Computed values

r2SCAN+U, with Eu²⁺ and U = 5 eV gives CaEu2Cl6 (space group P-3) a bottom of the unoccupied 4f states (r2SCAN+U) of 12.0 eV and a position of the highest occupied 4f level (r2SCAN+U) of 1.6 eV.

r2SCAN+U, with Eu²⁺ and U = 5 eV gives SrEuSiO4 (space group P-3m1) a bottom of the unoccupied 4f states (r2SCAN+U) of 12.1 eV and a position of the highest occupied 4f level (r2SCAN+U) of 1.6 eV.

r2SCAN+U, with Eu²⁺ and U = 5 eV gives Eu$_{2}$PO$_{3}$N (space group C2/m, No. 12) a bottom of the unoccupied 4f states (r2SCAN+U) of 11.8 eV and a position of the highest occupied 4f level (r2SCAN+U) of 1.2 eV.

r2SCAN+U, with Eu²⁺ and U = 5 eV gives EuInBS4 (space group P-42c) a bottom of the unoccupied 4f states (r2SCAN+U) of 10.3 eV and a position of the highest occupied 4f level (r2SCAN+U) of 0.0 eV.

r2SCAN+U, with Eu²⁺ and U = 5 eV predicts that CaEu$_{2}$H$_{4}$Br$_{2}$ (space group I4/mmm, No. 139) has a bottom of the unoccupied 4f states (r2SCAN+U) of 10.9 eV and a position of the highest occupied 4f level (r2SCAN+U) of 0.6 eV.

r2SCAN+U, with Eu²⁺ and U = 5 eV predicts that LiEuF$_{3}$ (space group Pnma, No. 62) has a bottom of the unoccupied 4f states (r2SCAN+U) of 15.1 eV and a position of the highest occupied 4f level (r2SCAN+U) of 4.2 eV.

r2SCAN+U, with Eu²⁺ and U = 5 eV gives EuBe$_{3}$Al$_{2}$O$_{7}$ (space group Cm, No. 8) a bottom of the unoccupied 4f states (r2SCAN+U) of 12.5 eV and a position of the highest occupied 4f level (r2SCAN+U) of 2.0 eV.

r2SCAN+U, with Eu²⁺ and U = 5 eV gives SrEu(CO$_{3}$)$_{2}$ (space group R3m, No. 160) a bottom of the unoccupied 4f states (r2SCAN+U) of 12.6 eV and a position of the highest occupied 4f level (r2SCAN+U) of 1.8 eV.

r2SCAN+U, with Eu²⁺ and U = 5 eV gives Ba$_{2}$EuO$_{3}$ (space group P$\bar{3}$m1, No. 164) a bottom of the unoccupied 4f states (r2SCAN+U) of 12.5 eV and a position of the highest occupied 4f level (r2SCAN+U) of 2.0 eV.

r2SCAN+U, with Eu²⁺ and U = 5 eV gives TlEuCl3 (space group R-3c) a bottom of the unoccupied 4f states (r2SCAN+U) of 12.0 eV and a position of the highest occupied 4f level (r2SCAN+U) of 1.8 eV.

r2SCAN+U, with Eu²⁺ and U = 5 eV gives EuAlBO$_{4}$ (space group I$\bar{4}$, No. 82) a bottom of the unoccupied 4f states (r2SCAN+U) of 12.3 eV and a position of the highest occupied 4f level (r2SCAN+U) of 1.9 eV.

r2SCAN+U, with Eu²⁺ and U = 5 eV gives Li$_{2}$Eu$_{2}$Be$_{3}$F$_{12}$ (space group P2$_{1}$3, No. 198) a bottom of the unoccupied 4f states (r2SCAN+U) of 14.0 eV and a position of the highest occupied 4f level (r2SCAN+U) of 3.1 eV.

r2SCAN+U, with Eu²⁺ and U = 5 eV gives europium(II) sulfate (space group I4$_{1}$/a, No. 88) a bottom of the unoccupied 4f states (r2SCAN+U) of 13.2 eV and a position of the highest occupied 4f level (r2SCAN+U) of 2.4 eV.

r2SCAN+U, with Eu²⁺ and U = 5 eV predicts that EuMgF4 (space group Cmc21) has a bottom of the unoccupied 4f states (r2SCAN+U) of 15.2 eV and a position of the highest occupied 4f level (r2SCAN+U) of 4.3 eV.

r2SCAN+U, with Eu²⁺ and U = 5 eV gives CaEuS$_{2}$ (space group R$\bar{3}$m, No. 166) a bottom of the unoccupied 4f states (r2SCAN+U) of 11.0 eV and a position of the highest occupied 4f level (r2SCAN+U) of 0.9 eV.

r2SCAN+U, with Eu²⁺ and U = 5 eV predicts that Li$_{2}$SrEuF$_{6}$ (space group Fm$\bar{3}$m, No. 225) has a bottom of the unoccupied 4f states (r2SCAN+U) of 14.7 eV and a position of the highest occupied 4f level (r2SCAN+U) of 3.7 eV.

r2SCAN+U, with Eu²⁺ and U = 5 eV gives EuZr(BO3)2 (space group P21/m) a bottom of the unoccupied 4f states (r2SCAN+U) of 12.6 eV and a position of the highest occupied 4f level (r2SCAN+U) of 1.8 eV.

r2SCAN+U, with Eu²⁺ and U = 5 eV gives EuBPO$_{5}$ (space group P3$_{1}$21, No. 152) a bottom of the unoccupied 4f states (r2SCAN+U) of 12.9 eV and a position of the highest occupied 4f level (r2SCAN+U) of 2.2 eV.

r2SCAN+U, with Eu²⁺ and U = 5 eV predicts that europium orthosilicate (space group Ama2, No. 40) has a bottom of the unoccupied 4f states (r2SCAN+U) of 12.5 eV and a position of the highest occupied 4f level (r2SCAN+U) of 2.3 eV.

r2SCAN+U, with Eu²⁺ and U = 5 eV predicts that SrEuS2 (space group R-3m) has a bottom of the unoccupied 4f states (r2SCAN+U) of 11.2 eV and a position of the highest occupied 4f level (r2SCAN+U) of 0.9 eV.

r2SCAN+U, with Eu²⁺ and U = 5 eV predicts that EuPt$_{3}$Cu$_{2}$ (space group P6/mmm, No. 191) has a bottom of the unoccupied 4f states (r2SCAN+U) of 9.1 eV and a position of the highest occupied 4f level (r2SCAN+U) of -1.0 eV.

r2SCAN+U, with Eu²⁺ and U = 5 eV gives EuNiIr (space group Cmcm, No. 63) a bottom of the unoccupied 4f states (r2SCAN+U) of 8.6 eV and a position of the highest occupied 4f level (r2SCAN+U) of -0.9 eV.

r2SCAN+U, with Eu²⁺ and U = 5 eV predicts that CaEu$_{2}$(PO$_{4}$)$_{2}$ (space group R$\bar{3}$m, No. 166) has a bottom of the unoccupied 4f states (r2SCAN+U) of 13.0 eV and a position of the highest occupied 4f level (r2SCAN+U) of 2.3 eV.